{"formula": "a-Si3N4 with 4.3 NH2/nm² and 4.3 NH/nm²", "case": "reaction [C5H7O2]* + Ru(EtCp)2 → EtCp* + [C5H7O2]Ru(EtCp) (Ru(EtCp)2 = bis(ethylcyclopentadienyl)ruthenium) at a full inhibitor layer of acetylacetone (enol) (bound by Hacac + NH2* → C5H7O2* + NH3; 3.4 per nm²), less one molecule per cell,, 1.16 nm² cell", "xc": "ωB97M-V//r²SCAN+rVV10", "remark": "not checked against measurements; from a constrained structure, not a true saddle; its edge-sharing tetrahedra may be unusually reactive; one patch of a glass that a learned potential made; the slab has a lower form", "apparent activation energy relative to the separated reactants [eV]": 5.84, "activation barrier relative to the adsorbed state [eV]": 6.78}
{"formula": "C11b MoSi2", "case": "Si vacancy", "xc": "RPBE", "remark": "not checked against measurements", "lowest eigenvalue of the elastic dipole tensor (positive for lattice expansion) [eV]": -9.8, "P2, elastic dipole tensor eigenvalue with P1 ≤ P2 ≤ P3 (positive for expansion) [eV]": -9.8, "maximum eigenvalue of the elastic dipole tensor Pij (positive = expansive) [eV]": 10.7}
{"formula": "alpha-Ge", "case": "B_i diffusion, path: the lowest for long-range travel, charge +1", "xc": "r2SCAN", "remark": "a rival form or path lies close; it may have changed its form; this method missed its lab check", "migration energy at -2% biaxial strain in the (001) plane for the most favorable orientation [eV]": 0.619}
{"formula": "amorphous SiO2 with 4.1 OH per nm²", "case": "reaction Ru(tmm)(CO)3 → Ru(tmm)(CO)2* + CO (Ru(tmm)(CO)3 = tricarbonyl(trimethylenemethane)ruthenium) at a full inhibitor layer of butyltrihydroxysilane (bound by Si(nBu)(OH)3 + H* → SiC4H11O2* + H2O; 2.8 per nm²), 1.45 nm² cell, gas at 10 Pa", "xc": "transition-state theory on optB88-vdW//r²SCAN+rVV10", "remark": "not checked against measurements; from a constrained structure, not a true saddle; one patch of a glass that a learned potential made; the final products' energy is unknown; the slab has a lower form; with estimated vibrations", "log10 of net reaction events per site per second at 150 °C, disregarding competing reactions": -32.6, "log10 of net reaction events per site per second at 250 °C, disregarding competing reactions": -26.7, "log10 of net reaction events per site per second at 350 °C, disregarding competing reactions": -22.6}
{"formula": "clean Mo(110)", "case": "reaction MoCl5 → MoCl4* + Cl* at a full inhibitor layer of trimethylamine (bound by NMe3 → C3H8N* + ½ H2; 3.3 per nm²), 1.54 nm² cell, gas at 10 Pa", "xc": "transition-state theory on rev-vdW-DF2//r²SCAN+rVV10", "remark": "not checked against measurements; the inhibitors move aside, over an unknown barrier; the product can fall back, so it assumes a further step that takes 1 s; with estimated vibrations", "log10 of net reaction events per site per second at 250 °C, disregarding competing reactions": 1.8, "log10 of net reaction events per site per second at 400 °C, disregarding competing reactions": 1.4, "log10 of net reaction events per site per second at 550 °C, disregarding competing reactions": 1.2}
{"formula": "TiN", "sg": "Fm-3m", "case": "Cl replacing N at the peak of the γ-surface path for a 1/2[1-10] displacement on (110)", "xc": "r2SCAN", "remark": "not checked against measurements", "E_seg at the site nearest the fault plane, negative for binding [eV]": -0.855}
{"formula": "Si", "sg": "Fd-3m", "case": "boron replacing silicon at the intrinsic stacking fault on the (111) plane, charge 0, with its carrier, as in a heavily doped crystal", "xc": "r²SCAN (VASP)", "remark": "not checked against measurements; may be wrong, to judge by measurements", "E_seg at the site nearest the fault plane, negative for binding [eV]": -0.006, "E_seg at the most stable site near the fault, negative for binding [eV]": -0.035}
{"formula": "antipolar Pbca-ZrO2 with 3.12% O-site vacancies that are not charge-compensated", "case": "stress-free, Zr32O62 cell", "xc": "r²SCAN+rVV10", "remark": "not checked against measurements", "pseudocubic short-axis length [Å]": 5.033, "intermediate-length cell edge in the pseudocubic setting [Å]": 5.064, "longest pseudocubic lattice parameter [Å]": 5.261}
{"formula": "bare Mo(110) surface relative to amorphous SiO2 with 4.1 OH nm⁻²", "case": "initial uptake of triethylaluminium after the inhibitor (dimethylamino)trimethylsilane (100 Pa; a full layer wherever it stays), precursor at 10 Pa", "xc": "transition-state theory on r²SCAN+rVV10 (no better than guessing on published processes)", "remark": "this method missed its lab check on sticking probabilities; first steps on ideal surfaces, not a film's selectivity; one patch of a glass that a learned potential made; the slab has a lower form; this approach missed its lab check on selectivity; uptake on Mo(110) may be too high; uptake on SiO2 may be too high", "log10 of the uptake selectivity for Mo(110) over SiO2 (ratio of rates) at 150 °C": 19.2, "log10 of the uptake selectivity for Mo(110) over SiO2 (ratio of rates) at 250 °C": 17.0}
{"formula": "the aqueous cleavage of the Y-O bond of YCl2(H2O)-OY(OH)2(H2O) (a cluster model of Y2O3) by OH⁻", "case": "3 further explicit waters, etchant at 1 mol/L, hydrolysis", "xc": "ωB97M-V/SMD//B3LYP-D4", "remark": "this method missed its lab check; includes the metal's uptake of water; the metal may hold too few waters; forms with a further bridge, which can be much lower, were left out", "Gibbs free energy of the reactant complex relative to the separated reactants at 25 °C [kJ/mol]": -94.3, "Gibbs free energy change from the separated reactants to the product complex at 25 °C [kJ/mol]": -37.8}
{"formula": "gaseous ZrCl(OH)3⁺", "case": "doublet, cation of: chlorotrihydroxozirconium", "xc": "ωB97X-D3(BJ)", "remark": "a structure keeps a stray imaginary mode", "largest angle subtended at Zr by two O atoms [degrees]": 117}
{"formula": "polar orthorhombic (Pca21) HfO2 with Sr on 3.12% of the cation sites and compensating vacancies on 1.56% of the O sites", "case": "(111) film at -1% biaxial strain, one quasi-random Hf31SrO63 cell, uniform polarization reversal with oxygen crossing the cation planes, through Pbcm", "xc": "LDA", "remark": "the same calculation in r2SCAN+rVV10 missed its lab check; real films switch at far lower fields", "theoretical intrinsic coercivity from the steepest slope of the polarization-reversal path, forward [MV/cm]": 20.0, "homogeneous-switching coercive field from the path's steepest slope, backward [MV/cm]": 21.4}
{"formula": "Ruddlesden-Popper Sr3Ti2O7 supercell (2 f.u.) containing 1 La on the Sr sublattice and 1 Al on the Ti sublattice", "case": "lowest arrangement found, stress-free, space group Pm, the ideal Ruddlesden-Popper cell's axes a ≤ b, single domain at 0 K and fixed strain", "xc": "LDA", "remark": "the same calculation in r2SCAN+rVV10 missed its lab check; functionals disagree on whether it's polar; its symmetry isn't settled", "b-axis large-signal dielectric constant κ for a ±1 MV/cm field swing": 63.5, "induced dipole moment per unit volume along b at 1 MV/cm (dielectrically stiffer sense) [μC/cm2]": 5.43, "ESD at 1 MV/cm along b (stiffer bias polarity) [J/cm³]": 2.49, "induced polarisation along the b axis at 1 MV/cm (softer polarity) [μC/cm2]": 5.63, "charged energy density for a b-axis field of 1 MV/cm with the dielectrically softer polarity [J/cm³]": 2.57}
{"formula": "polar Pca2₁ ZrO2 containing Ca on 3.12% of cation sites together with compensating O-site vacancies on 1.56% of O sites", "case": "(001) film at +1% biaxial strain, one quasi-random Zr31CaO63 cell", "xc": "r2SCAN", "remark": "not checked against measurements", "mean static relative permittivity at constant strain": 27.1, "through-thickness static dielectric constant at fixed strain": 29.4, "ε∞ (mean)": 4.96, "long-axis (a) static dielectric constant, strain-clamped": 22.4, "static dielectric constant along b at fixed strain": 29.4, "static dielectric constant along the polar c axis at fixed strain": 29.4}
{"formula": "Al3Zr", "sg": "Pm-3m", "case": "interstitial O", "xc": "r²SCAN + defect scattering theory", "remark": "not checked against measurements", "residual resistivity per atomic percent in the dilute limit [μΩ cm per at.%]": 10.6}
{"formula": "gas-phase reaction [Ti(NH2)4]2 → 2 Ti(NH2)4", "xc": "a collision-limit estimate on ωB97M(2)//PBE0-D3(BJ)", "remark": "not checked against measurements", "upper-bound log10 k(p→∞) at 200 °C, with k in s⁻¹": 8.4, "upper-bound log10 k(p→∞) at 300 °C, with k in s⁻¹": 10.7, "upper-bound log10 k(p→∞) at 400 °C, with k in s⁻¹": 12.3}